When Ag3PO4 in P-43n (-0.8% uniaxial strain along [001]) is calculated with DFT (PBEsol) (remark: doubtful: the gap is so narrow that the bands may be crossed or inverted), the calculated energy gap is 0.06 eV.
We ran DFT (PBEsol) on LiZnBN2 in I-4m2 and found that its calculated energy gap is 1.98 eV.
When HfZrSiO6 in No. 107 (cell parameters taken from HfZrTiO6) is calculated with HSE06 hybrid DFT, the calculated energy gap is 1.58 eV.
When Y6WO12 in No. 148 is calculated with HSE12s, the calculated energy gap is 4.80 eV.